Computed values

crystal, space group, case, functional, remark, result
SrIrGe3, I4mm, "(100) surface, 13.3 Å film", r2SCAN, -, specific surface energy 0.94 J m⁻²
tetragonal LaGa3Al, I4mm, "(100) facet, film thickness 11.2 Å", HSEsol, -, calculated band gap 0.00 eV
hexagonal ScHfN2, P63/mmc, "oxygen at the nitrogen position, 1 in every 16 substituted", r²SCAN+D3(BJ), -, density of electronic states g(E) within roughly 0.4 eV on either side of the Fermi level 0.278 states/eV per atom
Cd4ZnS4Se, Imm2, -, HSE06, -, calculated direct band gap 1.978 eV
Ti2Ni, I4/mcm, "neutral N interstitial, 24-atom cell", PBEsol, -, density of electronic states g(E) within roughly 0.4 eV on either side of the Fermi level 1.304 states/eV per atom
trigonal B3N2As, P3m1, "neutral boron-on-arsenic antisite defect (site 1 of 2), simulation box of 48 atoms", TM, -, density of electronic states g(E) within roughly 0.4 eV on either side of the Fermi level 0.072 states/eV per atom
Ga2SnTe, I-42d, "(110) surface, 13.1 Å film", WC, -, calculated direct band gap 0.447 eV
YScCSe, P63mc, "neutral Se vacancy, 32-atom cell", r²SCAN+SOC, -, density of electronic states g(E) within roughly 0.4 eV on either side of the Fermi level 0.238 states/eV per atom
tetragonal MgSc3Ni2, P4/mmm, -, PET-OMat-S (machine-learned potential), -, average volume per atom 18.5 Å^3/atom
tetragonal RhBi4, P4/nbm, "(110) facet, film thickness 19.9 Å", r²SCAN+SOC, doubtful, density of electronic states g(E) within roughly 0.2 eV on either side of the Fermi level 0.508 states/eV per atom
monoclinic VH4O2ICl, Cm, -, PBEsol, not the ground state, frequency of the highest optical mode at Γ in the computed cell 3518 1/cm; maximum atom-resolved spin moment 2.602 Bohr magnetons
orthorhombic ZrPt6Zn5, Cmmm, "(010) facet, film thickness 18.0 Å", HISS, -, calculated band gap 0.00 eV
Rb2In2Se3S, Pm, -, r2SCAN, -, average volume per atom 28.1 Å^3/atom
trigonal Al4AsSb3, P3m1, "(11-20) facet, film thickness 6.4 Å", HSE06, -, conduction band minimum below the vacuum level 4.33 eV
Ca2MgPd2, Immm, -, mBEEF, -, density of electronic states g(E) within roughly 0.2 eV on either side of the Fermi level 0.405 states/eV per atom
rhombohedral lanthanum gallate, -, "tungsten at the lanthanum position, 1 in every 6 substituted", r²SCAN+D3(BJ)-ATM, -, total spin magnetic moment of the cell 3 Bohr magnetons; maximum atom-resolved spin moment 1.720 Bohr magnetons
SrAu3Ge, C2/m, "neutral Sr interstitial, 30-atom cell", AM05, "doubtful: the average over energy may be far from the value at the Fermi level itself, and can even change the other way", density of electronic states g(E) within roughly 0.4 eV on either side of the Fermi level 0.368 states/eV per atom
rhombohedral InGaAl3P5, R3m, -, HSE03, -, calculated band gap 1.65 eV
BaMg2Ga6, Immm, -, SOGGA, -, density of electronic states g(E) within roughly 0.4 eV on either side of the Fermi level 0.335 states/eV per atom
trigonal GaAlTeS, P3m1, -, HSE06+D3, -, unit-cell edge length a 3.832 angstrom; lattice parameter c 8.342 angstrom; crystallographic density D_x 4.012 g/cc; mean nearest-neighbour (NN) spacing 2.461 angstrom; average distance d_avg from Te to the 3 nearest atoms 2.603 angstrom
tetragonal Mg2In9Ga, P4/mmm, "tin at the magnesium position, 1 in every 4 substituted", LDA, doubtful: it includes the strain energy of another functional's geometry, substitution energy 0.40 eV
Ca2Pd6Ga, C2/m, -, MS-PBEl, doubtful: it includes the strain energy of another functional's geometry, heat of formation -0.61 eV/atom
VMoSi4, Cmme, -, r2SCAN, -, crystallographic density D_x 5.527 g/cc; mean nearest-neighbour (NN) spacing 2.554 angstrom; unit-cell edge length a 4.475 angstrom; length of lattice vector b 7.792 angstrom; lattice parameter c 8.933 angstrom; average distance d_avg from Si to the 10 nearest atoms 2.589 angstrom
trigonal Nb2VCN2, P3m1, "sulfur at the carbon position (6-fold site), 1 in every 8 substituted", GAM, doubtful: it includes the strain energy of another functional's geometry, substitution energy 1.35 eV
TiV3, P4/nmm, "(001) surface, 12.5 Å film", HSE03, -, workfunction 3.34 eV
tetragonal SrIrCoSi2, I-4m2, -, SevenNet-0 (machine-learned potential), -, average volume per atom 17.6 Å^3/atom
trigonal ScTeI, P3m1, "neutral vacant tellurium site, simulation box of 27 atoms", DSH, "doubtful: a hybrid seldom loses a moment, so this one has probably kept a false state from its start", calculated largest energy gap near the Fermi level 1.542 eV; total spin magnetic moment of the cell 0.000 Bohr magnetons; maximum atom-resolved spin moment 0.037 Bohr magnetons
orthorhombic palladium monogermanide, -, "(110) facet, film thickness 6.1 Å", PBEsol, -, workfunction 4.60 eV
cubic TbRuGa3, Pm-3m, "neutral interstitial oxygen, 30-atom supercell, elemental reference states", MS1, doubtful: it includes the strain energy of another functional's geometry, ΔE_f -2.04 eV
In2S3, Fddd, "(010) surface, 8.0 Å film", HISS, -, conduction band minimum below the vacuum level 4.67 eV
tetragonal Sc2Rh5B2Si, P4/mbm, -, HISS, -, density of electronic states g(E) within roughly 0.4 eV on either side of the Fermi level 0.162 states/eV per atom
orthorhombic TaNbFe2B2, Amm2, "neutral vacant niobium site, simulation box of 30 atoms", PBEsol+DMFT, -, largest long-lived d-shell local moment in the paramagnetic state 2.117 Bohr magnetons; largest equal-time local magnetic moment of any d shell 2.528 Bohr magnetons